Simulation summary

Task: estimate the LAK on r2SCAN geometries result for SiC (polytype 3C, space group F-43m, dopant S, C-site dopant occupancy 3.12%, concentration 1.5×10²¹ cm⁻³) (periodic neutral impurities, r2SCAN lattice of the undoped host, spin-orbit coupling neglected) (remark: not checked against measurements).
Answer: Fermi level above the conduction band edge (undoped host with as many electrons in jellium) 0.952 eV

Task: estimate the r2SCAN+rVV10 result for a substrate-free Hf₀.₅Zr₀.₅O₂ film with a thickness of 6 cation layers, cut parallel to the (001) plane of the polar Pca21 crystal (H₂O coverage of 2 per 26 Å² on each side, polar axis along [001], Hf and Zr on alternating planes, faces identified by the as-cut polarization) (remark: not checked against measurements; the film left that phase as it relaxed, and what it became depends on the search).
Answer: excess energy per surface area (mean of both faces, relative to the crystal and free H2O at 0 K) -0.124 J/m² and energy relative to the bulk monoclinic (P21/c) phase and free H2O at 0 K 5.1 meV per cation

Task: estimate the DD-r2SCAN result for a zirconium-for-gallium substitution (Zr_Ga) in AsGa (lowest-energy configuration for each charge state).
Answer: lowest principal value of the elastic dipole (positive if it expands the crystal) (charge 0) 5.9 eV, middle principal value of the elastic dipole (positive if it expands the crystal) (charge 0) 5.9 eV and highest principal value of the elastic dipole (positive if it expands the crystal) (charge 0) 8.2 eV

Q: What does r2SCAN meta-GGA give for a nitrogen-for-oxygen substitution neighboring an interstitial hydrogen atom (N_O–Hᵢ) in rhombohedral AlLaO₃ (charge 0, C1 symmetry, atom: the defect's H, with 1 N and 2 La as neighbours)?
A: The single-atom (Einstein) wavenumber (stiffest axis, with all other atoms held) is 3466 cm-1, the single-atom (Einstein) wavenumber (middle axis, with all other atoms held) is 1013 cm-1 and the single-atom (Einstein) wavenumber (softest axis, with all other atoms held) is 650 cm-1.

Q: What does r2SCAN+rVV10 on rescaled r2SCAN geometries give for one Cl atom captured by the Al monovacancy in Al₃Nb (space group I4/mmm) (lowest-energy Al site, Cl coordinated by 4 Nb and 8 Al) (remark: not checked against measurements)?
A: The binding energy of interstitial Cl to the vacancy (positive if they attract, without zero-point energy) is 4.66 eV and the binding energy of interstitial Cl to the vacancy (positive if they attract, with zero-point energy from r2SCAN) is 4.69 eV.

Task: estimate the HSE06 on r2SCAN+rVV10 geometries result for Zn and Hf co-doped wurtzite Al₀.₇₅Sc₀.₂₅N (8.33% and 8.33% of cation sites, respectively) (no applied stress, one quasirandom Al₂₈Sc₁₂Hf₄Zn₄N₄₈ supercell, lowest-energy route found for polarity inversion of 48 f.u., path unconstrained).
Answer: calculated band gap (at the transition state) 3.3 eV

Q: What does r2SCAN meta-GGA give for an O atom (bonded to 1 Ga and 2 Zn; 2.82 Å from the defect) (the higher in coupling of 2 such) at an O vacancy holding two H (charge 0; as two H on metals; the missing O was bonded to 2 Ga and 1 Zn; nearest metals Ga at 2.0 Å, Zn at 2.0 Å, Ga at 2.3 Å, Ga at 3.2 Å and Ga at 3.2 Å) in amorphous Ga-Zn mixed oxide with a molar Ga-to-Zn ratio of 2:1 (remark: such values missed their lab check; a learned potential made the glass)?
A: The quadrupole coupling C_Q of ¹⁷O is 5.40 MHz and the field-gradient asymmetry η is 0.47.

Q: What does PBEsol ΔSCF on r2SCAN+rVV10 geometries give for an Al atom (in AlCl2; bonded to 2 Cl, and to Cl of the surface) of reacted AlMeCl2 (split into AlCl3 (with Cl from the slab, with no bond to the surface) and CH3 (on Si)) on Cl-covered Si(100)-p(2×1) with all dimers doubly occupied (one Cl per dimer Si) (surface coverage 0.85 nm⁻²) (remark: its lab check passed, but had no case like this; its calibration, in a metal, may not carry over; other products may be lower)?
A: The core-level Al 2p3/2 binding energy (from the vacuum level of the adsorbate-free surface, calibrated to one measured line) is 80.79 eV.

Q: What does r2SCAN with HSE06 band edges + a polaron self-interaction correction give for K on Al's site in YAG (Y3Al5O12) (space group Ia-3d) (on the 16a site with 6 O neighbours at a mean 1.92 Å) (remark: a lower state may be missing; the host's gap may be too narrow; the carriers probably lie mostly on the host's atoms)?
A: The transition level above valence band (-1/-2) is 2.18 eV and the transition level below conduction band (-1/-2) is 4.07 eV.

Q: What does RPBE give for fcc Cu Σ5(310)[001] STGB (Mn on a host site at the boundary) (Mn boundary coverage Γ = 1/(0.20 nm²), extension normal to the boundary at 0 K with the in-plane lattice clamped, bicrystal with 40 sites, least width 3.6 Å and 12 Å between adjacent boundaries) (remark: not checked against measurements; usually a few % past an instability)?
A: The ideal tensile strength (the highest normal stress) is 15.1 GPa.

Q: What does rev-vdW-DF2 give for a parallel bilayer of GaSe-type AlS on GaS sliding from AbbA BccB to AbbA CaaC stacking (stacking listed bottom to top, anions in uppercase, layers strained to a common in-plane lattice constant) (remark: not checked against measurements)?
A: The lattice constant is 3.583 Å, the change in the electrostatic potential step (vacuum above minus below) is 6.0 mV, the switchable 2D polarization (half the magnitude of the change in the vertical dipole per area) is 0.027 pC/m and the peak interlayer shear stress (out of AbbA CaaC stacking) is 288 MPa.

Task: estimate the HSE06 hybrid DFT result for interstitial H (charge 0; as H on metal; nearest metals Zn at 1.6 Å, Zn at 1.8 Å, Zn at 2.4 Å, Zn at 3.2 Å and Zn at 3.3 Å) in amorphous InGaZnO_x (In/Ga/Zn molar ratio 5/1/6) (remark: not checked against measurements; a learned potential made the glass; the structure isn't a minimum in HSE06).
Answer: energy relative to the mean of the two neighbouring charge states (positive if this form is never stable, counting only the hydride at -1) 2.71 eV